{"compound": "LaAgOS", "space_group": "P4/nmm", "system": "vacant sulfur site", "method": "hybrid DFT (HSE06)", "remark": "further charges may be stable; The perfect crystal gains by a distortion that a defect or a carrier set off in another calculation, so it is probably unstable at 0 K, and these numbers are for the undistorted form", "(2+/1+) thermodynamic transition level above the valence band edge [eV]": 0.88, "(2+/1+) thermodynamic transition level below the conduction band edge [eV]": 1.50, "(1+/0) thermodynamic transition level above the valence band edge [eV]": 0.88, "donor ionization energy (1+/0) [eV]": 1.49}
{"compound": "ordered Cd0.5Zn0.5Se", "space_group": "R3m", "system": "interstitial cadmium", "method": "r²SCAN+rVV10 with HSE06 band edges", "remark": "further charges may be stable", "(2+/1+) thermodynamic transition level above the valence band edge [eV]": 1.66, "(2+/1+) thermodynamic transition level below the conduction band edge [eV]": 0.07, "(1+/0) thermodynamic transition level above the valence band edge [eV]": 1.70, "donor ionization energy (1+/0) [eV]": 0.03}